According to PBEsol, with the gap widened to HSE06's, thortveitite (Sc₂Si₂O₇) (carriers: holes) has a high-frequency dielectric constant with the band gap corrected to the HSE06 value of 3.1 and a static relative permittivity εr with the bandgap opened to match HSE06 of 10.2.
At the PBEsol, with the gap widened to HSE06's level, cubic GeBr₄ (space group P-43m, No. 215) (carriers: electrons) shows a high-frequency dielectric constant with the band gap corrected to the HSE06 value of 2.9 and a static relative permittivity εr with the bandgap opened to match HSE06 of 3.4.